Computed values

Calculations on the gas-phase dissociative electron attachment e⁻ + Ti(NMe2) → Ti⁻ + NMe2 with CCSD(T)//ωB97X-D3(BJ) (remark: not checked against measurements; a ground state's spin is unsure) yield a thermochemical threshold energy at 0 K of 2.92 eV.
With ωB97M-V//ωB97X-D3(BJ), we obtain for the gas-phase dissociative electron attachment e⁻ + Si(OH)(OtBu)3 → Si(OH)(OtBu)2⁻ + OtBu (remark: not checked against measurements) a thermochemical threshold energy at 0 K of 4.09 eV.
With PBE0-D3(BJ)//ωB97X-D3(BJ), we obtain for the gas-phase dissociative electron attachment e⁻ + MeSO3H → CH3SO2 + OH⁻ (parent molecule: methanesulfonic acid) (remark: not checked against measurements) a thermochemical threshold energy at 0 K of 2.05 eV.
Calculations on the gas-phase ion-pair formation e⁻ + TaHF2 → TaHF⁺ + F⁻ + e⁻ with r²SCAN-D4//ωB97X-D3(BJ) (remark: not checked against measurements; a ground state's spin is unsure) yield a thermochemical threshold energy at 0 K of 11.26 eV.
Calculations on the electron-induced dipolar dissociation of gaseous GeF<sub>3</sub> into F⁻ and GeF<sub>2</sub>⁺ with ωB97M-V//ωB97X-D3(BJ) (remark: not checked against measurements) yield a thermochemical threshold energy at 0 K of 10.97 eV.
Calculations on the reaction SiHCl(g) + e⁻ → SiH(g) + Cl⁻(g) with CCSD(T)//ωB97X-D3(BJ) (remark: not checked against measurements) yield a thermochemical threshold energy at 0 K of 0.86 eV.
With PBE0-D3(BJ)//ωB97X-D3(BJ), we obtain for the gas-phase dissociative electron attachment e⁻ + GeH3(NMe2) → GeH3⁻ + NMe2 (remark: not checked against measurements) a thermochemical threshold energy at 0 K of 1.30 eV.
Calculations on the ionizing collision of an electron with a free TeO<sub>2</sub>F molecule producing TeOF + O⁺ + 2e with ωB97M-V//ωB97X-D3(BJ) (remark: not checked against measurements) yield a thermochemical threshold energy at 0 K of 16.24 eV.
With CCSD(T)//ωB97X-D3(BJ), we obtain for the gas-phase EI fragmentation SrI<sub>2</sub> + e⁻ → [SrI]⁺ + I + 2e⁻ (remark: not checked against measurements) a thermochemical threshold energy at 0 K of 9.24 eV.
Calculations on the gas-phase dissociative ionization e⁻ + Si(allyl)Me3 → SiMe3 + allyl⁺ + 2 e⁻ with ωB97M-V//ωB97X-D3(BJ) (remark: not checked against measurements) yield a thermochemical threshold energy at 0 K of 11.35 eV.
Calculations on Mn–S bond cleavage on electron attachment to gas-phase MnS giving S⁻ and neutral Mn with B2GP-PLYP-D3(BJ)//ωB97X-D3(BJ) (remark: not checked against measurements) yield a thermochemical threshold energy at 0 K of 0.66 eV.
Calculations on ion-pair production in the gas phase (e + IrF<sub>2</sub>(NH<sub>2</sub>) → NH<sub>2</sub>⁺ + IrF<sub>2</sub>⁻ + e) with PBE0-D3(BJ)//ωB97X-D3(BJ) (remark: not checked against measurements) yield a thermochemical threshold energy at 0 K of 11.18 eV.
With B2GP-PLYP-D3(BJ)//ωB97X-D3(BJ), we obtain for the gas-phase dissociative ionization e⁻ + SiPh(OMe)3 → Si(OMe)3 + Ph⁺ + 2 e⁻ (remark: not checked against measurements) a thermochemical threshold energy at 0 K of 12.78 eV.
Calculations on the gas-phase dissociative ionization e⁻ + CF2CFCF2 → CF2=C=CF2⁺ + F + 2 e⁻ (parent molecule: pentafluoroallyl radical) with CCSD(T)//ωB97X-D3(BJ) (remark: not checked against measurements) yield a thermochemical threshold energy at 0 K of 12.85 eV.
With r²SCAN-D4//ωB97X-D3(BJ), we obtain for the reaction SiF<sub>3</sub>(SH)(g) + e⁻ → SiF<sub>3</sub>(g) + SH⁻(g) (remark: not checked against measurements) a thermochemical threshold energy at 0 K of 1.77 eV.
With PBE0-D3(BJ)//ωB97X-D3(BJ), we obtain for the gas-phase dissociative electron attachment e⁻ + SiHMe(OEt) → SiH(OEt) + CH3⁻ (remark: not checked against measurements) a thermochemical threshold energy at 0 K of 2.46 eV.
With PBE0-D3(BJ)//ωB97X-D3(BJ), we obtain for the gas-phase ion-pair formation e⁻ + AlCl2(OtBu) → AlCl(OtBu)⁺ (rearranged) + Cl⁻ + e⁻ (remark: not checked against measurements) a thermochemical threshold energy at 0 K of 8.37 eV.
Calculations on the gas-phase dissociative electron attachment e⁻ + SiEtCl → SiEt⁻ + Cl with PBE0-D3(BJ)//ωB97X-D3(BJ) (remark: not checked against measurements) yield a thermochemical threshold energy at 0 K of 3.53 eV.
Calculations on the reaction CHClI(g) + e⁻ → CHCl(g) + I⁻(g) with CCSD(T)//ωB97X-D3(BJ) (remark: not checked against measurements; a ground state's spin is unsure; spin-contaminated) yield a thermochemical threshold energy at 0 K of -0.62 eV.
With B2GP-PLYP-D3(BJ)//ωB97X-D3(BJ), we obtain for the reaction SiHFBr(g) + e⁻ → SiFBr⁻(g) + H(g) (remark: not checked against measurements) a thermochemical threshold energy at 0 K of 0.97 eV.
With B2GP-PLYP-D3(BJ)//ωB97X-D3(BJ), we obtain for the gas-phase ion-pair formation e⁻ + AlEt2Cl → AlEt2⁺ + Cl⁻ + e⁻ (remark: not checked against measurements) a thermochemical threshold energy at 0 K of 7.70 eV.
Calculations on the gas-phase dissociative ionization e⁻ + SnH2(OMe)2 → SnH(OMe)2 + H⁺ + 2 e⁻ with PBE0-D3(BJ)//ωB97X-D3(BJ) (remark: not checked against measurements) yield a thermochemical threshold energy at 0 K of 16.56 eV.
Calculations on the gas-phase ion-pair formation e⁻ + MoCl4(OtBu) → MoCl3(OtBu)⁺ + Cl⁻ + e⁻ with B2GP-PLYP-D3(BJ)//ωB97X-D3(BJ) (remark: not checked against measurements) yield a thermochemical threshold energy at 0 K of 6.58 eV.
With ωB97M-V//ωB97X-D3(BJ), we obtain for the gas-phase dissociative electron attachment e⁻ + GaOF → GaO⁻ + F (remark: not checked against measurements) a thermochemical threshold energy at 0 K of 2.06 eV.
Calculations on the gas-phase dissociative ionization e⁻ + TaMeCl2 → TaCl2⁺ + CH3 + 2 e⁻ with B2GP-PLYP-D3(BJ)//ωB97X-D3(BJ) (remark: not checked against measurements; a ground state's spin is unsure) yield a thermochemical threshold energy at 0 K of 10.72 eV.
With r²SCAN-D4//ωB97X-D3(BJ), we obtain for the gas-phase dissociative electron attachment e⁻ + IrO(OH)2 → Ir(OH)2 + O⁻ (remark: not checked against measurements; includes a large, rough spin-orbit shift; a ground state's spin is unsure) a thermochemical threshold energy at 0 K of 3.71 eV.
Calculations on the gas-phase dissociative electron attachment e⁻ + Mo(NtBu)Br → Mo(NtBu)⁻ + Br with ωB97M-V//ωB97X-D3(BJ) (remark: not checked against measurements) yield a thermochemical threshold energy at 0 K of 3.52 eV.
Calculations on the gas-phase electron-impact dissociative ionization e + HfCl<sub>2</sub>(NH<sub>2</sub>) → HfCl<sub>2</sub>⁺ + NH<sub>2</sub> + 2e with r²SCAN-D4//ωB97X-D3(BJ) (remark: not checked against measurements) yield a thermochemical threshold energy at 0 K of 11.99 eV.
Calculations on the reaction SnClI<sub>2</sub>(g) + e⁻ → SnClI⁻(g) + I(g) with CCSD(T)//ωB97X-D3(BJ) (remark: not checked against measurements) yield a thermochemical threshold energy at 0 K of -0.93 eV.
Calculations on the electron-induced dipolar dissociation of gaseous SiH<sub>2</sub>Cl<sub>2</sub> into H⁻ and SiHCl<sub>2</sub>⁺ with PBE0-D3(BJ)//ωB97X-D3(BJ) (remark: not checked against measurements) yield a thermochemical threshold energy at 0 K of 10.98 eV.
Calculations on the gas-phase dissociative ionization e⁻ + ZrCp2Me2 → ZrCpMe2⁺ + Cp + 2 e⁻ with r²SCAN-D4//ωB97X-D3(BJ) (remark: not checked against measurements) yield a thermochemical threshold energy at 0 K of 9.99 eV.
Calculations on the reaction AsH<sub>2</sub>Br(g) + e⁻ → AsH<sub>2</sub>⁻(g) + Br(g) with CCSD(T)//ωB97X-D3(BJ) (remark: not checked against measurements) yield a thermochemical threshold energy at 0 K of 1.31 eV.